HfO2 (Pca21), Zr on Hf's site next to Zr on Hf's site, charge -1, spin 1/2, about C1 symmetry, nucleus: Zr with 7 O at 2.08 to 2.27 Å, part of the defect and with the most spin
functional: r2SCAN on HSE06 geometries
remark: the electron may be partly the host's own
spin density integrated over the atom's Voronoi cell: 0.299 electrons

4H-SiC (P63mc), Al on Si's site next to B on C's site, 4H polytype, charge -1, spin 1/2, on the hexagonal site of Si and the quasi-cubic site of C, about Cs symmetry, nucleus: Si with 3 C at 1.89 to 1.90 Å and 1 B at 1.91 Å, 1.91 Å from the atom with the most spin
functional: PBEsol on HSE06 geometries
spin density integrated over the atom's Voronoi cell: 0.015 electrons

ordered Hf0.5Zr0.5O2 (Pc, No. 7), W_{Hf}–V_{O} center, polar orthorhombic phase, Hf and Zr in alternate (001) planes, charge +3, spin 1/2, on the O site with 2 Hf and 2 Zr at a mean 2.19 Å, about C1 symmetry, nucleus: W with 6 O at 1.81 to 2.13 Å, part of the defect and with the most spin
functional: PBEsol on HSE06 geometries
spin density integrated over the atom's Voronoi cell: 0.629 electrons

diamond cubic silicon, Al_{Si}–Au_{Si} center, charge 0, spin 1, about C3v symmetry, nucleus: Si with 3 Si at 2.34 to 2.37 Å and 1 Al at 2.43 Å, 4.05 Å from the atom with the most spin, mean of 3 alike
functional: HSE
remark: the ground state is unsure
spin density integrated over the atom's Voronoi cell: 0.033 electrons
s-projected spin magnetization within the atom's PAW sphere: 0.002 electrons
p-orbital spin population in the atom's PAW sphere: 0.015 electrons